Computed values

When Cl|Si1Ge1|F at −3% strain with 20×10¹² holes per cm² is calculated with DFT-r2SCAN, the Stark shift of the band gap is -64 meV.
We ran r2SCAN+rVV10 on the (01-11) surface of SrAl2Ge2 (P-3m1) and found that its E_surf is 0.71 J/m^2.
When ZnKAs (#129) is calculated with r2SCAN+rVV10, the magnetic moment per atom is 0.00 μB/atom.
We ran DFT-r2SCAN on AlSrB3O7 (#67) and found that its magnetic moment per atom is 0.00 μB/atom.
When AuI (#138) is calculated with DFT-HSE06, the computed E_gap is 2.20 eV.
When a (100) slab of Sn2Cu4Sr (#140) is calculated with DFT-PBE, the work function φ is 3.04 eV.
We ran DFT-r2SCAN on BeAuIr3Rh5 (#99) and found that its E_form is -0.09 eV/atom.
When NbSiSb (I4/mmm) is calculated with a learned potential, on a structure that the potential relaxed and DFT didn't, the MLIP-relaxed volume (no DFT relaxation) is 18.07 Å^3/atom, the E_f (MLIP energy and geometry, not DFT-relaxed) is -0.306 eV/atom and the ML-potential decomposition energy (negative if stable, structure relaxed by the potential and not by DFT) is 192 meV/atom.